Relaxed structures from a DFT study of the gas-phase ligand exchange AlH(C2H5)(CH3) + Zn(C2H5)2 → AlH(C2H5)2 + Zn(C2H5)(CH3)

They can include metastable forms and fragments. Learned potentials proposed many of the starting structures.

The reactants' complex (1 Al, 7 C, 19 H and 1 Zn atoms, singlet), relaxed in ωB97X-D3(BJ):
28
pbc="F F F"
Al -0.929 -0.225 1.413
C -2.685 -0.101 0.539
H -3.386 0.481 1.164
H -3.138 -1.107 0.452
C -2.579 0.538 -0.855
H -3.551 0.64 -1.367
H -2.152 1.558 -0.804
H -1.931 -0.051 -1.528
C -0.565 -0.805 3.245
H 0.452 -0.536 3.578
H -1.272 -0.355 3.962
H -0.66 -1.901 3.343
H -0.341 1.471 1.283
Zn 0.525 1.151 -0.11
C 0.408 -1.12 0.094
H -0.201 -2.031 0.269
H 0.381 -1.049 -1.009
C 1.845 -1.384 0.576
H 2.518 -0.534 0.36
H 1.876 -1.54 1.666
H 2.298 -2.269 0.1
C 1.593 1.847 -1.595
H 2.527 2.272 -1.187
H 1.055 2.7 -2.044
C 1.915 0.8 -2.67
H 2.529 1.215 -3.488
H 2.471 -0.058 -2.255
H 0.999 0.393 -3.131

The reactants' complex (1 Al, 7 C, 19 H and 1 Zn atoms, singlet), relaxed in ωB97X-D3(BJ):
28
pbc="F F F"
Al 1.717 -0.023 -0.176
C 1.706 1.145 -1.755
H 2.626 1.002 -2.349
H 1.732 2.202 -1.431
C 0.473 0.902 -2.641
H 0.392 1.615 -3.479
H 0.487 -0.11 -3.08
H -0.47 0.988 -2.07
C 3.278 -0.591 0.857
H 3.798 0.272 1.308
H 3.005 -1.272 1.682
H 4.017 -1.119 0.23
H 0.975 -1.528 -0.802
Zn -0.496 -1.213 -0.063
C -2.352 -1.796 0.158
H -2.948 -1.341 -0.654
H -2.412 -2.885 -0.011
C -2.963 -1.438 1.521
H -2.42 -1.919 2.352
H -2.938 -0.351 1.711
H -4.018 -1.753 1.602
C 0.177 0.593 1.113
H 1.02 1.095 1.632
H -0.239 -0.015 1.941
C -0.836 1.67 0.689
H -1.169 2.288 1.54
H -0.402 2.347 -0.062
H -1.742 1.234 0.236
